Computed values

Compound; Symmetry; Case; Theory; Remark; Result; measured
Ca3Pb; Pm-3m; +1.6% uniaxial strain along [001]; PET-OMAD-S (machine-learned potential); -; "elastic strain energy 1.114 meV/atom; uniaxial stress σ (positive in tension) 0.719 GPa"; -
Ge3SnI8; P3m1; -; rev-vdW-DF2; -; mean atomic volume 37 Å3/atom; -
Pb2BiTaO6; P4/mmm; -; DFT (r2SCAN); -; DOS near EF (about ±0.2 eV) 0.161 states/eV per atom; -
Zn3SeTe2; I-4m2; +2.4% uniaxial strain along [001], other dimensions held; DFT (LDA); -; conduction-band effective mass 0.07 m₀; -
CoPdGe2; P21; in the unit cell of RuPdGe2; revPBE; -; DOS near EF (about ±0.2 eV) 0.519 states/eV per atom; -
InGa3O6; R3; -; DFT-PBE; -; computed band gap Eg 2.1 eV; (In0.25Ga0.75)2O3 (alloy): band gap = 4.55 eV (film)
HfZr2TiO8; C222; +1.6% strain applied along the [001] axis; PET-OMat-S (machine-learned potential); -; "elastic strain energy 1.466 meV/atom; uniaxial stress σ (positive in tension) 2.095 GPa"; -
CrTiCN; Cm; +1.2% (001) biaxial strain; DFT-PBEsol; -; "unit-cell parameter a 5.122 Å; b 3.027 Å; cell parameter along the c axis 5.022 Å; mass density 5.729 g/cm^3; average nearest-neighbor distance 2.066 Å; shortest bond length from Cr to its first coordination sphere 2.035 Å"; -
ScB4N5; R3m; -; DFT-PBEsol; -; conduction-band effective mass 2.66 m₀; -
SrLa2Ni2O7; I4/mmm; -; PBE+U; -; "unit-cell parameter a 3.882 Å; cell parameter along the c axis 20.35 Å"; -
ZnSnO3; Pnma; -; DFT-PBE; -; enthalpy of formation -1.5 eV per atom; -
PtMoS4; P2/m; -; PET-OMAD-S (machine-learned potential); doubtful: it includes the strain energy of another functional's geometry; enthalpy of formation -0.4 eV per atom; -